Calculated properties

| Formula | System | Method | Remark | net GPC (Ru, 100 °C) [atoms/nm²] |
|---|---|---|---|---|
| thermal ALD of Ru on Ru(0001) from Ru(acac)2(CO)2, then O2 | doses: 10 Pa for 2 s then 100 Pa for 10 s, with 5 s purges, acac: acetylacetonate | a mean-field microkinetic model on rev-vdW-DF2 (worse than guessing on published processes) | this model missed its lab check; the model has no sink for the precursor's carbon, so any that stays limits growth; self-limited growth; not yet steady | 1.0 |